{"formula": "Na₃CeF₈", "sg": "Pm3̄m, no. 221", "xc": "r2SCAN", "g(E_F) [per eV per atom]": 0.63}
{"formula": "TiW(PO₄)₃", "sg": "R3c, no. 161", "xc": "r2SCAN+U shifted to the HSE06 gap", "calculated excess of the optical onset over the energy gap [eV]": 0.32, "energy at which direct absorption first reaches 10 per micrometre [eV]": 3.65, "α at 589 nm (direct transitions only) [per μm]": 2.0, "theoretical maximum power conversion efficiency of a 0.5 μm thick solar cell from direct absorption [%]": 14.9}